Computed values

PBEsol on rescaled r2SCAN geometries predicts that a freestanding [2$\bar{1}$$\bar{1}$0]-oriented nanowire, 0.94 nm in diameter, of Ru [P6$_3$/mmc, no. 194] (14 atoms per repeat) (remark: this method missed its lab check on elements' work functions) has a work function of 4.74 eV.

r2SCAN meta-GGA gives O-deficient orthorhombic Pca2_1 HfO$_2$ with uncompensated vacancies on 3.12% of the O sites ((001) film at 0% biaxial strain, Hf32O62 cell, uniform polarization reversal through the tetragonal structure) (remark: not checked against measurements) an energy of the reversed state relative to the start, with the dopants left in place of 0.0 meV per formula unit and a spontaneous polarization (half the charge switched along c) of 53.2 μC/cm².

DFT-LDA gives wurtzite Al$_{0.75}$Sc$_{0.25}$N containing 12.5 at.% lanthanum relative to total cations (stress-free, one quasi-random Al30Sc12La6N48 cell) a static permittivity perpendicular to c (at fixed strain) of 12.29 and a static permittivity along c (at fixed strain) of 16.46.

rev-vdW-DF2 predicts that cyclo[CCCHCHCH] adsorbed on Mo/Si-terminated tetragonal MoSi2(110) has a net Bader charge on the adsorbate of -1.73 e, a work function change on adsorption (one adsorbate per 1.25 nm²) of -0.34 eV and a highest harmonic wavenumber of the adsorbate of 3125 cm-1.

harmonic transition-state theory on RPBE//rev-vdW-DF2 predicts that the reaction Al(CH3)F* → AlF* + CH3* on Al/Co-terminated CoAl(110) has a log10 of the forward rate constant in s⁻¹ (200 °C) of 7.9, a log10 of the forward rate constant in s⁻¹ (300 °C) of 8.5, a log10 of the forward rate constant in s⁻¹ (400 °C) of 9.0 and a log10 of the backward rate constant in s⁻¹ (300 °C, per site at unit coverages) of 8.3.

ωB97X-D3(BJ) predicts that the gas-phase abstraction SiH2I2 + Cl → SiHI2 + HCl has an activation entropy at 298 K and 1 bar (from separated reactants, doublet path) of -102.2 J/(mol K) and a zero-point contribution to the activation enthalpy (from separated reactants, doublet path) of -1.2 kJ/mol.

HSE06 hybrid DFT gives a Si-centred dangling bond with mixed Si₂O back-bonding near SiO$_2$ on Si-strained Si$_{0.75}$Ge$_{0.25}$(001) (0.7 Å into the Si0.75Ge0.25 from interface 2, total charge 0, reaction: Si• + H2O → Si-OH + H) (remark: one path at one site in one model; the released atom ends up bonded, not free; an end point may not be fully relaxed; more than one step, with one saddle converged; the path dips below its start; not checked against measurements) a forward barrier of 0.04 eV.

rev-vdW-DF2//r2SCAN+rVV10 gives the reaction O-H* + Ru(tmm)(CO)3 → O-Ru(CO)3(tmm·H)* (Ru(tmm)(CO)3 = tricarbonyl(trimethylenemethane)ruthenium) at a full inhibitor layer of (dimethylamino)trimethylsilane (bound by SiMe3(NMe2) + H* → SiC3H9* + C2H7N; 2.0 per nm²) on β-Si$_3$N$_4$(0001) with 6.0 OH/nm² and 6.0 NH/nm² (1.50 nm² cell) (remark: not checked against measurements; the slab has a lower form) a reaction energy (from the separated reactants to the adsorbed products) of 1.97 eV.

ωB97X-D3(BJ) predicts that an intermediate in the gas-phase ligand metathesis TaF$_5$ + BH$_3$ → TaHF$_4$ + BH$_2$F (singlet, with both the old and the new bonds) has a Ta-F distance (bond that the reaction breaks) of 2.05 Å, a Ta-F Mayer bond order (bond that the reaction breaks) of 0.52, a B-H distance (bond that the reaction breaks) of 1.31 Å, a B-H Mayer bond order (bond that the reaction breaks) of 0.56, a Ta-H distance (bond that the reaction forms) of 1.97 Å and a Ta-H Mayer bond order (bond that the reaction forms) of 0.40.

ωB97M-V//ωB97X-D3(BJ) gives the appearance of O⁺ from gaseous BOCl under electron impact (co-products: BCl + 2 e⁻) (remark: not checked against measurements; unsure, as CCSD(T) disagrees) a thermochemical threshold energy at 0 K of 21.97 eV.

CCSD(T)//ωB97X-D3(BJ) gives the gas-phase DEA reaction TaCl$_4$I + e⁻ → TaCl$_4$ + I⁻ (remark: not checked against measurements) a thermochemical threshold energy at 0 K of -0.83 eV.

DFT (PBEsol) predicts that the wurtzite polymorph of Al$_{0.75}$Sc$_{0.25}$N with 2.08 vacancies per 100 cation sites charge-balanced by 2.08 vacancies per 100 N sites (stress-free, one quasi-random Al35Sc12N47 cell, single domain) has an elastic constant C11 of 289 GPa, an elastic constant C12 of 141 GPa, an elastic constant C13 of 115 GPa, an elastic constant C33 of 184 GPa and an elastic constant C44 of 94 GPa.

harmonic transition-state theory on r2SCAN+rVV10//rev-vdW-DF2 predicts that the reaction CH2CCH2* → CH2CCH* + H* on Al/Ir-terminated IrAl(110) (remark: the same calculation in rev-vdW-DF2 missed its lab check on barriers) has a log10 of the forward rate constant in s⁻¹ (200 °C) of 9.6, a log10 of the forward rate constant in s⁻¹ (300 °C) of 10.2, a log10 of the forward rate constant in s⁻¹ (400 °C) of 10.6, a log10 of the backward rate constant in s⁻¹ (300 °C, per site at unit coverages) of 0.4 and a log10 of the reaction probability per collision from the gas (300 °C) of 0.0.

RPBE//rev-vdW-DF2 gives AlCpCl adsorbed on Al-terminated γ-TiAl(110) (remark: the same calculation in rev-vdW-DF2 missed its lab check; some starts fell apart, so it may be short-lived) a formation energy (against Al(s), CH4(g), HCl(g) and H2(g)) of 4.71 eV.

RPBE//rev-vdW-DF2 predicts that the loss of one H atom from adsorbed CH$_3$CH$_2$C to the Al/Sc-terminated Al$_3$Sc(111) surface, leaving CH$_3$CHC* and H* has an activation barrier from the adsorbed reactant of 0.55 eV.

r2SCAN meta-GGA predicts that an O atom (bonded to 2 In, 1 Ga and 1 Zn; 3.57 Å from the defect) at an O vacancy holding one H (charge +1; as H on metal; the missing O was bonded to 2 In and 2 Zn; nearest metals In at 1.9 Å, Zn at 1.9 Å, In at 2.4 Å, Zn at 2.4 Å and Zn at 3.7 Å) in amorphous In-Ga-Zn-O (In:Ga:Zn = 2:1:3) (remark: such values missed their lab check; a learned potential made the glass) has a quadrupole coupling C_Q of ¹⁷O of -1.94 MHz and a field-gradient asymmetry η of 0.77.